Computed values

Formula	Symmetry	Case	Theory	Remark	Result
Ir80Al20 in amorphous form	-	prepared by melt quenching, static atoms	PBEsol + Kubo-Greenwood	the same calculation in r2SCAN missed its lab check on glasses; a learned potential made the glass	electrical resistivity in the T → 0 limit 118 uOhm cm
α-cristobalite SiO2(101) with 4.9 single silanols per nm²	-	loss peak (mostly the O-H stretch of weakly hydrogen-bonded OH bonded to Si) in the infrared difference spectrum (after less before, reacting groups only, field normal to the surface, 20 cm-1 line width) of the step O-H* + GaMe3 → O-GaMe2* + CH4, 1.6 nm² cell	r2SCAN+rVV10	such values missed their lab check in r2SCAN+rVV10; the product may have lower forms	vibrational frequency in the harmonic approximation 3697 cm-1
Ir(111), with a quarter layer of O in fcc hollows (2×2)	-	surface Ir atom (bonded to 9 Ir, and to I of the adsorbate; 1.2 Å below the adsorbate-free surface's top heavy atom; one of 4 alike) beside reacted HfI4 (split into HfI3 (on Ir and O) and I (on Ir)), coverage 0.98 per nm²	r2SCAN ΔSCF on r2SCAN+rVV10 geometries	its lab check passed, but had no case like this; other products may be lower	BE(Ir 4f7/2) relative to the Fermi edge with single-line experimental calibration 60.45 eV; ΔEB(Ir 4f7/2) relative to the substrate line -0.36 eV; Ir 4f7/2 XPS shift due to initial-state effects, measured from the substrate's own peak -0.48 eV; screening component of the substrate-referenced iridium 4f7/2 binding-energy shift 0.12 eV
hydrolytic cleavage of the silicon–nitrogen bond of the SiCN model compound Si(OH)3-NHCH3 by H3O⁺ in aqueous acid	-	3 added explicit waters, c(etchant) = 1 mol/L, along the associative path	LC-ωPBE-D3(BJ)/SMD//B3LYP-D4	this method missed its lab check; ωB97M-V's Si-N barriers are far below those from measured etch rates	Gibbs free energy of activation ΔG‡ at 25 °C for the greatest climb from the reactants or any previously reached minimum 36.1 kJ mol⁻¹; lg(k/s⁻¹) per bond from Eyring theory at 25 °C and c(etchant) = 1 mol/L 6.5
bare Rh(111)	-	Cl atom (bonded to Mo, and to Rh of the surface) of intact adsorbed MoO2Cl2, coverage 1.01 per nm²	r2SCAN on r2SCAN+rVV10 geometries	at best metastable, as a reacted form is lower	ground-state partial charge on Cl from Bader analysis -0.47 e; net Bader charge of the core-ionized chlorine atom, core-hole charge included -0.02 e; increase in the adsorbate's Bader electron population with the core hole (an overestimate of the charge transfer) 0.66
SiGe (F-43m) with a substitutional thallium concentration of 1.5×10²¹ cm⁻³ (6.25% of the silicon sublattice)	-	ordered alloy, neutral dopants in a periodic supercell, undoped r2SCAN lattice parameters	DFT (r2SCAN)	not checked against measurements	mean lattice strain Δa/a on cell relaxation 0.654 %; linear lattice strain per unit dopant concentration 4.46 Å^3; calculated strain-induced band-gap shift (dopant lattice strain only) 0.030 eV
gaseous AsO(OH)2⁻	-	singlet, anion of: dihydroxooxoarsenic	ωB97X-D3(BJ)	-	ZPE 0.817 eV; min. harmonic vib. freq. 202 cm-1; highest vibrational frequency in the harmonic approximation 3807 cm-1
3C-CSi	-	substitutional Er impurity at the C site	DD-RSH-CAM	this charge state isn't settled	shortest Er–Si bond length, q = +4 2.47 Å; off-centre displacement of the Er atom at charge +4 1.00 Å; shortest Er–Si bond length, q = +3 2.47 Å; off-centre displacement of the Er atom at charge +3 1.01 Å; shortest Er–Si bond length, q = +2 2.46 Å; off-centre displacement of the Er atom at charge +2 0.97 Å
interstitial F in a stack of amorphous HfO2 between Ru(0001) electrodes	-	2.7 Å inside the electrode from interface 1, 10.5×10¹³ per cm²	DFT (PBEsol)	one site in one model; only its sign was checked against measurements	electron barrier shift (positive for an increase in effective work function) 0.03 eV
wurtzite AlN with Gd on 41.7% of the cation sites	-	stress-free, one quasi-random Al28Gd20N48 cell	DFT (LDA)	not checked against measurements	cell parameter a 3.392 Å; lattice constant c 5.231 Å
3C-GaP	-	point defect B_Ga	DFT (r2SCAN)	-	Bader charge of the B atom in charge state 0 0.53 e
intermediate complex in the ligand exchange MoOCl4 + AlH3 → MoH(O)Cl3 + AlH2Cl in the gas phase	-	singlet, both breaking and forming bonds present	r2SCAN-D4//ωB97X-D3(BJ) (ωB97X-V for some structures)	not checked against measurements	ΔH_298 with respect to the isolated reactants -92.6 kJ mol⁻¹
2H-WSe2	P63/mmc	point defect F_i	r2SCAN+rVV10 with HSE06 band edges + a hydrogenic model with r2SCAN's band mass	a lower state may be missing	(0/-1) charge transition level above the VBM 0.09 eV; (0/-1) charge transition level below the CBM 1.41 eV
(Mg, Hf)-codoped w-AlN with Mg on 8.33% and Hf on 8.33% of cation sites	-	(0001) film, εxx = εyy = -3%, single SQS cell (Al40Mg4Hf4N48)	HSE06 on r2SCAN+rVV10 geometries	this method missed its lab check	calculated Eg (counting any defect levels) 4.0 eV
N on O's site with added F near the interface of amorphous SiO2 on amorphous InGaZnO4 (model 2)	-	3.5 Å into the amorphous InGaZnO4 from interface 1	hybrid DFT (HSE06)	one site in one model; this method missed its lab check	isotropic N-14 hyperfine coupling constant of the atom with the largest spin density, charge state -1 29.6 MHz
layer of SiH adsorbed on the silicon-terminated (10-11) face of hexagonal-phase MoSi2	-	1.07 nm² of surface per periodic cell	optB88-vdW//rev-vdW-DF2	not checked against measurements	E_f per adsorbate at 0.9 nm⁻² (average, referenced to SiH4(g) and H2(g)) -0.71 eV; E_f per adsorbate at 3.7 nm⁻² (average, referenced to SiH4(g) and H2(g)) -0.61 eV; E_f per adsorbate at 5.6 nm⁻² (average, referenced to SiH4(g) and H2(g)) -0.44 eV; E_f per adsorbate at 7.5 nm⁻² (average, referenced to SiH4(g) and H2(g)) -0.40 eV; E_f per adsorbate at 9.4 nm⁻² (average, referenced to SiH4(g) and H2(g)) -0.29 eV; E_f per adsorbate at 11.2 nm⁻² (average, referenced to SiH4(g) and H2(g)) -0.20 eV
Cu2O	Pn-3m	Vac_O-Vac_O associate, charge 0, atom: O with 4 Cu at 1.86 to 1.96 Å, 3.4 Å from the defect	r2SCAN ΔSCF	such values missed their lab check	ΔEB(O 1s) relative to the perfect crystal -0.37 eV; initial-state contribution to the O 1s core-level shift relative to the perfect crystal -0.20 eV; final-state term of the O 1s CLS (referenced to the defect-free bulk) -0.17 eV
argutite (GeO2)	-	point defect Ag_Ge, ground-state structure at each charge state q	DD-r2SCAN	not checked against measurements	relaxation volume ΔV_rel of the 0 charge state 7.7 Å^3
O(2×2)/Ru(0001) surface with hcp-site O at 1/4 ML coverage	-	In atom (bonded to 3 Cl, and to 3 Ru of the surface) of intact adsorbed InCl3, adsorbed at a surface density of 0.99 × 10¹⁴ per cm²	PBEsol ΔSCF on r2SCAN+rVV10 geometries	its lab check passed, but had no case like this; partly dissociated, with a bond stretched by over 18%; its calibration, in a metal, may not carry over; at best metastable, as a reacted form is lower	BE(In 3d5/2) relative to the Fermi edge with single-line experimental calibration 444.14 eV
H transfer from adsorbed Mo(N(CH3)2)4 to the surface to form Mo(CH3NCH2)(N(CH3)2)3* + H* on Mo(110) already covered with 4.6 O atoms/nm²	-	1.75 nm² of surface per periodic cell	harmonic transition-state theory on r2SCAN+rVV10//rev-vdW-DF2	the same calculation in rev-vdW-DF2 missed its lab check on clean surfaces' barriers; may be too fast, as any rise to the separated fragments isn't counted	log10 k_fwd (s⁻¹) at 200 °C 8.6; log10 k_fwd (s⁻¹) at 300 °C 9.4; log10 k_fwd (s⁻¹) at 400 °C 9.9; log10(reaction probability per collision from the gas) at 300 °C, site blocking by the layer ignored 0.0
In-Ga-Zn oxide (amorphous, 1:3:2 metal atomic ratio)	-	Zn atom (bonded to 4 O; 3.87 Å from the defect) at interstitial H (charge -1; as a hydroxyl; nearest metals Ga at 2.4 Å, Ga at 2.4 Å, In at 2.6 Å, In at 2.6 Å and Ga at 3.0 Å)	LAK on r2SCAN geometries	such values missed their lab check; a learned potential made the glass; it may ionize in a larger cell; metals trap two of the electrons, and in HSE06 such forms are almost never as stable as charge +1	⁶⁷Zn C_Q -23.2 MHz
cubic Y2O3	Ia-3	point defect N_O, charge +3, spin 1, about C1 symmetry, nucleus: Y with 5 O at 2.15 to 2.30 Å and 1 N at 2.72 Å, 2.72 Å from the atom with the most spin	hybrid DFT (HSE06)	this charge is never the stable one; the isotropic part lacks core polarization	⁸⁹Y principal hyperfine coupling constant (smallest in magnitude) -0.59 MHz; ⁸⁹Y HFC principal value (middle in magnitude) -0.63 MHz; yttrium-89 principal hyperfine coupling of greatest magnitude -3.54 MHz
reaction Al(CH3CH(CH3)O)(N(CH3)2)* → Al(CH3CH(CH3)O)* + N(CH3)2* on Al-terminated γ-TiAl(110)	-	-	RPBE//rev-vdW-DF2	this method puts whole depositions too far uphill	surface reaction energy ΔE, each adsorbate in its own cell 0.44 eV
beta-Si3N4	P63/m	point defect Ti_i, ground-state structure at each charge state q	hybrid DFT (HSE06)	not checked against measurements	relaxation volume ΔV_rel of the +2 charge state, Fermi energy at the valence band edge 2.8 Å^3; defect relaxation volume in charge state +2 at EF = E_CBM 7.2 Å^3
a-InGaZnO4 obtained at a quenching rate of 3 K ps⁻¹	-	O atom (bonded to 3 In and 1 Ga; 3.42 Å from the defect) at an O vacancy holding one H (charge +1; as H on metal; the missing O was bonded to 2 In, 1 Ga and 1 Zn; nearest metals In at 2.1 Å, Zn at 2.2 Å, Ga at 2.2 Å, In at 2.8 Å and Ga at 3.3 Å)	LAK on r2SCAN geometries	such values missed their lab check; a learned potential made the glass; includes a lasting rearrangement of the glass	nuclear quadrupole coupling constant C_Q of ¹⁷O -2.49 MHz
polar orthorhombic (Pca21) HfO2 with Ca on 3.12% of the cation sites and Nb on 6.25% of the cation sites	-	fully relaxed, one Hf29Nb2CaO64 special quasirandom structure (SQS), single-domain, x_1 along the long axis and x_3 along P, with P referenced to fluorite	DFT (PBEsol)	not checked against measurements	C11 376 GPa; C22 387 GPa; C33 377 GPa; C23 128 GPa; C13 114 GPa; C12 147 GPa
electron-induced heterolytic cleavage of an isolated C2H6 molecule into CH3⁺ and CH3⁻ ions	-	parent molecule: ethane	B2GP-PLYP-D3(BJ)//ωB97X-D3(BJ)	not checked against measurements	thermochemical threshold at 0 K 13.53 eV
isolated neutral Na–Pd atom pair	-	lowest state found, referenced to the free atoms	scalar-relativistic LDA	not checked against measurements	interaction energy ΔE_int at 1.1 Å 51.56 eV; interaction energy ΔE_int at 1.2 Å 32.00 eV; interaction energy ΔE_int at 1.3 Å 19.69 eV; interaction energy ΔE_int at 1.4 Å 12.01 eV; interaction energy ΔE_int at 1.5 Å 7.197 eV; interaction energy ΔE_int at 1.6 Å 4.155 eV
the reaction CH3CH2C* → CH3CHC* + H* on Al-terminated θ-CuAl2(001)	-	-	harmonic transition-state theory on rev-vdW-DF2	this method missed its lab check on barriers; the surface itself rearranges	log10 k_fwd (s⁻¹) at 200 °C 2.5; log10 k_fwd (s⁻¹) at 300 °C 4.3; log10 k_fwd (s⁻¹) at 400 °C 5.6; log10(k_rev/s⁻¹) at 300 °C, per site at unit coverages 8.3
the reaction 2 TaCl5(g) + 6 [Al(CH3)2Cl]2(g) → Ta2Al(s) + 11 Al(CH3)Cl2(g) + 13 CH3(g)	-	-	r2SCAN+rVV10//rev-vdW-DF2	this method missed its lab check, putting depositions too far uphill	reaction energy (electronic) 26.83 eV; reaction free energy ΔG(T = 200 °C, pi = 1 bar for each gas) 13.39 eV; reaction free energy ΔG(T = 300 °C, pi = 1 bar for each gas) 10.94 eV; reaction free energy ΔG(T = 400 °C, pi = 1 bar for each gas) 8.51 eV
alpha-GaN	-	point defect F_i, charge +1, C1 symmetry, local vibrational mode: the 2nd highest of 2, in a phonon gap	RPBE at r2SCAN's lattice	its lab check passed, but had no case like this	vibrational frequency in the harmonic approximation 406 cm-1
electron-capture-induced dissociation of vapor-phase Ru(PH3) into PH3 and Ru⁻	-	-	CCSD(T)//ωB97X-D3(BJ)	not checked against measurements; a species has a lower, rearranged form; an atom's spin-orbit lowering may be too small	thermochemical threshold at 0 K 0.12 eV